First-principles data

r2SCAN+rVV10//rev-vdW-DF2 gives the reaction Ni(Me-amd)2* → Ni(CH3NC(CH3)NCH2)(Me-amd)* + H* on Al/Ni-terminated NiAl(110) precovered with 21.9 Ni per nm² (1.64 nm² cell, Me-amd: N,N'-dimethylacetamidinate) (remark: the same calculation in rev-vdW-DF2 missed its lab check on clean surfaces' barriers; may include the slab's own magnetism; the program warned about an electronic state) a saddle-point energy with respect to the gaseous reactant of -3.63 eV.

rev-vdW-DF2 predicts that the band of the Si-O stretch of OH bonded to Si (mixed with the bend of OH bonded to Si; the lower in wavenumber of 2 such; 2 modes per cell) at the reacting site after the step O-H* + SiMe3(OEt) → O-SiMe2(OEt)* + CH4 on alpha-cristobalite SiO₂ (101) surface carrying 4.9 × 10¹⁴ single silanols/cm² (1.6 nm² per periodic cell) (remark: not checked against measurements; the product may have lower forms) has an I_IR per cell (E ⊥ surface) of 210 km/mol.

LAK on r2SCAN geometries predicts that an O atom (bonded to 1 In, 1 Ga and 2 Zn; 3.76 Å from the defect) at an O vacancy with two H 3.6 and 3.9 Å away (charge +2; as one H on metal and a hydroxyl; the missing O was bonded to 1 In and 3 Zn; the metals nearest to the vacant site are Zn at 1.7 Å, Zn at 2.2 Å, Zn at 2.2 Å, In at 2.5 Å and Zn at 3.0 Å) in amorphous 2:1:3 indium-gallium-zinc oxide (remark: such values missed their lab check; a learned potential made the glass) has a C_Q(¹⁷O) of 1.76 MHz.

hybrid DFT (HSE06) predicts that a Ge vacancy near the Al₂O₃/Ge(001) interface (on the Ge side, 3.3 Å from interface 1 (Al₂O₃ on the top (001) face of Ge), site with 4 Ge nearest neighbors) (remark: one site in one model; its rebonding leaves an atom further out short of a bond) has a net spin magnetic moment in charge state 0 of 0.00 μB and a R_min(Ge-Ge) across the vacancy (charge 0) of 3.13 Å.

G0W0@ωB97X-D3(BJ)//ωB97X-D3(BJ) gives gaseous InMe2(dmp) (name: (3-dimethylaminopropyl)dimethylindium (DADI)) (remark: not checked against measurements) an IE of occupied level 20, numbered from the top with degenerate levels merged of 22.8 eV, an IE of occupied level 21, numbered from the top with degenerate levels merged of 23.6 eV, an IE of occupied level 22, numbered from the top with degenerate levels merged of 24.7 eV and an IE of occupied level 23, numbered from the top with degenerate levels merged of 29.3 eV.

DFT (r2SCAN) gives an O atom (bonded to 2 Ga and 1 Zn; 3.45 Å from the defect) at an O vacancy (charge 0; the missing O was bonded to 4 Zn; nearest metals Zn at 1.6 Å, Zn at 1.8 Å, Zn at 1.8 Å, Zn at 2.9 Å and Zn at 3.1 Å) in amorphous In-Ga-Zn oxide (In:Ga:Zn = 1:3:6) (remark: not checked against measurements; a learned potential made the glass; with the core hole its sign may differ) an O 1s XPS binding energy shift (initial-state approximation) referenced to the mean of all O sites in the defect-free film of 0.31 eV and an initial-state O 1s core-level shift (CLS) from the same atom's binding energy in the pristine structure of -0.11 eV.

r2SCAN+SOC + Boltzmann transport predicts that Sn₄Ni₃ (C2/m) (remark: the same calculation in r2SCAN missed its lab check) has a xx component of the phonon-limited resistivity tensor at T = 295 K, a direction of 21.2 μΩ cm, an electron–phonon-limited resistivity ρ_yy(295 K) along b of 9.47 μΩ cm, a phonon-limited resistivity at 295 K, zz component of 17.6 μΩ cm, a phonon-limited resistivity at 295 K, xz component of 6.53 μΩ cm and a direction-averaged phonon-limited resistivity at 295 K of 13.5 μΩ cm.

transition-state theory on r2SCAN+rVV10 with PBEsol's prefactor gives a single Ru adatom at a square-microfaceted A step of Ru(0001) whose edge has Mn in every third site (remark: this method missed its lab check on barriers; the program warned about an electronic state; the added element's arrangement is assumed; the prefactor is assumed, and may be tenfold off) a step-edge exchange rate per path for adatom descent at 25 °C of 170000 s⁻¹, a step-edge exchange rate per path for adatom descent at 100 °C of 5e+06 s⁻¹, a step-edge exchange rate per path for adatom descent at 250 °C of 2.3e+08 s⁻¹ and a step-edge exchange rate per path for adatom descent at 400 °C of 2e+09 s⁻¹.

optB86b-vdW gives a bilayer of ZrSSe (Se-Zr-S from the bottom) on GaSe sliding from AbbA BcA to AbbA CaB stacking (stacking sequence read from the bottom up, capital letters denote anions, lattice-matched by strain) (remark: not checked against measurements; sensitive to the choice of valence shells) an interlayer binding energy (in AbbA BcA stacking) of 20.69 meV/Å², a sliding energy barrier out of the AbbA BcA stacking of 21.53 meV per unit cell, a sliding barrier per area (out of AbbA BcA stacking) of 1.776 meV/Å², a barrier to interlayer sliding from the AbbA CaB stacking order of 7.90 meV per unit cell and a peak interlayer shear stress (out of AbbA BcA stacking) of 363 MPa.

optB88-vdW//rev-vdW-DF2 predicts that the reaction Al(N(CH₃)₂)3* → Al(N(CH₃)₂)2* + N(CH₃)₂* on Al/Sc-terminated Al₃Sc(111) precovered with 5.4 I per nm² (slab cell with a surface area of 2.03 nm²) (remark: the same calculation in rev-vdW-DF2 missed its lab check on clean surfaces' barriers; any barrier to entering the layer is left out) has a saddle-point energy with respect to the gaseous reactant of -0.04 eV.

HSE06//r2SCAN+rVV10 gives the removal of one surface atom as GeH2Cl(g) on initially bare Ge(100), with buckled dimers (p(2×2)), after adsorbing 6.3 HCl per nm² (1.28 nm² cell) (remark: not checked against measurements; a rebuilt layer, which a real surface needn't reach; an upper bound) a lowest removal energy found among the sites, with any ligands supplied by the surface of 2.48 eV.

DFT (r2SCAN) predicts that an In atom (bonded to 6 O; 3.04 Å from the defect) at interstitial H (charge -1; as a hydroxyl; nearest metals Zn at 2.5 Å, Zn at 2.7 Å, In at 2.8 Å, In at 2.8 Å and In at 3.0 Å) in amorphous indium-zinc oxide (1:1 In:Zn) (remark: such values missed their lab check, which had only other elements; a learned potential made the glass; it may ionize in a larger cell; metals trap two of the electrons, and in HSE06 such forms are almost never as stable as charge +1) has a C_Q(¹¹⁵In) of -190 MHz and an asymmetry η_Q of the quadrupole coupling tensor of 0.59.

r2SCAN molecular dynamics predicts that one impact of a neutral 15 eV Ar atom on reconstructed, unterminated β-Si₃N₄(0001) slab (impinging along the normal 0.1 Å from the top atom (N), path 0.10 Å from N at the top and 1.47 Å from Si sunk 0.6 Å below the top, 0 K substrate, depth positive below the host's top atom, negative above) (remark: one trajectory, not a mean) has a kinetic energy of the substrate at t = 1.3 fs of 0.00 eV, a kinetic energy of the substrate at t = 8.9 fs of 0.00 eV, a kinetic energy of the substrate at t = 16.8 fs of 0.12 eV, a kinetic energy of the substrate at t = 25.9 fs of 2.91 eV, a kinetic energy of the substrate at t = 50.4 fs of 4.09 eV and a kinetic energy of the substrate at t = 92.4 fs of 4.57 eV.

RPBE predicts that Hf diffusion along the Σ5 (210)[001] symmetric tilt grain boundary in fcc Cu (remark: the same calculation in r2SCAN missed its lab check) has a sum of migration energy along [001] and any defect formation energy of 1.43 eV, a sum of migration energy along [12̄0] and any defect formation energy of 1.71 eV, a minimum activation energy over directions, referenced to bulk diffusion of -0.02 eV and a difference between grain-boundary and bulk activation energies plus segregation energy (lowest-barrier direction) of -0.96 eV.

rev-vdW-DF2 predicts that the reaction Mo(N(CH3)2)4* → Mo(N(CH3)2)3* + N(CH3)2* on Mo(110) precovered with 5.7 CH3 per nm² (slab cell with a surface area of 1.75 nm²) (remark: this method missed its lab check on clean surfaces' barriers; any barrier to entering the layer is left out) has a saddle-point energy with respect to the gaseous reactant of -0.13 eV.

HSE06 on r2SCAN geometries predicts that a Ga atom (with a share of the trapped electrons; neighbours O at 1.90, 1.94 and 2.01 Å; H at 2.07 Å; nearest metal Ga at 2.49 Å; 1.44 Å from the defect) at an O vacancy holding one H (charge -1; as H on metal; the missing O was bonded to 3 Ga; nearest metals Ga at 1.4 Å, Ga at 1.7 Å, Ga at 2.1 Å, Ga at 3.1 Å and Ga at 3.5 Å) in amorphous Ga2O3 (remark: such values missed their lab check; a learned potential made the glass; metals trap two of the electrons) has a quadrupole interaction constant C_Q of the ⁷¹Ga nucleus of -28.0 MHz and an asymmetry η_Q of the quadrupole coupling tensor of 0.45.